First-principles data

## Bi2SSe2 in C2/m
DFT (r2SCAN) results
formation energy: -0.4 eV per atom